DFT results

HSE06 on r²SCAN geometries predicts that an H atom (neighbours Ga at 1.67 Å (which has 4 O), Zn at 1.87 Å (3 O); nearest O at 2.54 and 2.58 Å) at an O vacancy holding one H (charge -1; as H on metal; the missing O was bonded to 1 In, 1 Ga and 2 Zn; nearest metals Ga at 1.7 Å, Zn at 2.0 Å, Zn at 2.4 Å, In at 3.1 Å and Ga at 3.2 Å) in amorphous InGaZnO4 (remark: such values missed their lab check, which had only other elements; a learned potential made the glass; it may ionize in a larger cell; metals trap two of the electrons, and in HSE06 such forms are almost never as stable as charge +1) has a C_Q(²H) of 0.066 MHz and a quadrupolar asymmetry parameter η_Q of 0.07.